Simulation summary

crystal; case; functional; remark; QCC C_Q for Zn-67 [MHz]; quadrupolar asymmetry parameter η_Q
amorphous InGaZnO4 of low density (5.53 g/cm³); "Zn atom (bonded to 4 O; 3.96 Å from the defect) at an O vacancy (charge +2; the missing O was bonded to 3 Ga and 1 Zn; nearest metals Ga at 2.1 Å, Zn at 2.3 Å, Ga at 2.4 Å, Ga at 2.4 Å and Ga at 3.1 Å)"; r²SCAN; "such values missed their lab check; a learned potential made the glass"; -26.8; 0.88